DFT results

When aqueous-phase scission of the tantalum–oxygen bond in TaO(OH)₂-OTaO(OH)₂ (a molecular model for Ta₂O₅) by the F⁻ ion (explicit solvation by 3 extra H2O, etchant conc. 1 M, alternate mechanism to the lowest found, via initial addition of the new ligand to the metal) is calculated with r2SCAN-D4/SMD//B3LYP-D4 (remark: this method missed its lab check; the metal has fewer neighbors than in many solids, so may react far more easily than its film; the metal may hold too few waters; ωB97M-V's barriers on metals are below measured ones; forms with a further bridge, which can be much lower, were left out), the Gibbs energy barrier at 25 °C (largest rise from the reactants or any minimum reached first) is 48.8 kJ/mol.
We ran ωB97M-V/SMD//B3LYP-D4 on the reaction of water with SiF₃–CH₂SiH₃ (model compound for SiC or SiCO) that cleaves the Si–C linkage in aqueous solution (microsolvated by 3 additional waters, in pure water, associative channel, not the lowest located) (remark: this method missed its lab check) and found that its Gibbs energy barrier at 25 °C (largest rise from the reactants or any minimum reached first) is 151.0 kJ/mol.
We ran ωB97M-V/SMD//B3LYP-D4 on Si–O hydrolysis (cluster: Si(OH)₂F-OSiH₃, model for: SiO₂, reagent and solvent: water) (associative pathway in pure water, 3 extra explicit H2O) (remark: this method missed its lab check) and found that its Gibbs energy barrier at 25 °C (largest rise from the reactants or any minimum reached first) is 51.7 kJ/mol and its log10 of the Eyring rate per bond in s⁻¹ (25 °C, in pure water) is 3.7.
When the aqueous oxidation of the Si-P bond of SiH2(OH)-PH2 (a cluster model of phosphorus-doped silicon) by HO2⁻ (stepwise oxidation mechanism, 3 additional explicit waters, etchant concentration 1 mol/L) is calculated with DLPNO-CCSD(T)/CBS//B3LYP-D4 plus ωB97M-V/SMD solvation (remark: this method missed its lab check), the Gibbs energy barrier at 25 °C (largest rise from the reactants or any minimum reached first) is 40.1 kJ/mol and the log10 of the Eyring rate per bond in s⁻¹ (25 °C, 1 mol/L of etchant) is 5.8.